Simulation summary

formula & case & theory & remark & band position (harmonic approximation) [1/cm] \\
\hline
alpha-cristobalite SiO2 (101) surface carrying 4.9 × 10¹⁴ single silanols/cm² & band of the torsion of OH bonded to Si (one mode per cell) at the reacting site before the step O-Hf(OMe)3* → O-HfH(OMe)2* + H2C=O (earlier: Hf(OMe)4 monomer binds at O-H and loses OMe as MeOH), 1.6 nm² cell & rev-vdW-DF2 & such values missed their lab check in r2SCAN+rVV10 & 761 \\